DFT results

Q: What does transition-state theory on optB88-vdW//r2SCAN+rVV10 give for the reaction Ru(PhEt)(Et-chd) → Ru(PhEt)* + Et-chd (Ru(PhEt)(Et-chd) = (1-ethyl-1,4-cyclohexadiene)(ethylbenzene)ruthenium) on clean, unfunctionalized surface of amorphous HfO<sub>2</sub> (1.19 nm² cell, gas at 10 Pa) (remark: not checked against measurements; one patch of a glass that a learned potential made)?
A: The Arrhenius activation energy of the gaseous product's desorption step, 250 °C is 0.98 eV and the log10 k in s⁻¹ for the product desorption step at 250 °C is 7.4.